Calculations on TiVMn2 in Fm-3m with r2SCAN yield a DOS at E$_{F}$ of 0.66 per eV per atom.
With r2SCAN, we obtain for TbMnSi in Pnma a DOS at E$_{F}$ of 0.70 per eV per atom.
With r2SCAN, we obtain for CuPt$_{3}$Y$_{2}$Si$_{4}$ in #115 a DOS at E$_{F}$ of 0.34 per eV per atom.
With r2SCAN, we obtain for Au$_{4}$Ca$_{2}$Sr in #71 a DOS at E$_{F}$ of 0.40 per eV per atom.